According to rev-vdW-DF2, an ordered monolayer of the carboxylic acid C5H10O2 (R-COOH → RCOO* + ½ H2, R = butyl) on uncoated NiAl(110) substrate (3.46 × 10¹⁴ molecules/cm², 2 per cell) (remark: this kind of calculation missed its lab check) has a monolayer thickness d between the uppermost atoms of the uncoated substrate and of the molecules, neglecting H of 5.3 angstrom. At the rev-vdW-DF2 level, an ordered monolayer of the carboxylic acid C12H25NO2 (R-COOH → RCOO* + H*, R = 11-aminoundecyl, H* on a surface anion) on bare anatase TiO2(101) (2.58 molecules per nm², 1 per cell) (remark: this kind of calculation missed its lab check) shows a monolayer thickness d between the uppermost atoms of the uncoated substrate and of the molecules, neglecting H of 8.5 angstrom.